DFT results

| Crystal | Case | Theory | Remark | Removal energy at the easiest site found, with any ligands taken from the surface [eV] |
|---|---|---|---|---|
| a-TiO2(001) (a = anatase), initially bare, with 7.0 O per nm² each replaced by 2 Br | removal of one surface atom as TiBr4(g), 1.28 nm² supercell | RPBE//r2SCAN+rVV10 | not checked against measurements; a rebuilt layer, which a real surface needn't reach; an upper bound; the starting surface has a lower form | -2.10 |
| formerly bare GaN(10-10) after exchanging 2.0 N per nm² for F at 3 F per N | removal of one surface atom as GaF3(g), 0.99 nm² supercell | HSE06//r2SCAN+rVV10 | not checked against measurements; an upper bound | 3.80 |
| originally adsorbate-free Si(100) with buckled dimer rows in p(2×2) order, with 6.8 I nm⁻² added by adsorption | removal of one surface atom as SiI(g), 1.18 nm² supercell | RPBE//r2SCAN+rVV10 | not checked against measurements; an upper bound | 3.94 |
| H-covered 4H-SiC(000-1) face (H:C = 1:1 in the top layer) after 12.2 H per nm² are replaced by F | removal of one surface atom as SiF4(g), 0.98 nm² supercell | HSE06//r2SCAN+rVV10 | not checked against measurements; a rebuilt layer, which a real surface needn't reach; an upper bound; on the hexagonally stacked one of this polytype's two terraces | 8.44 |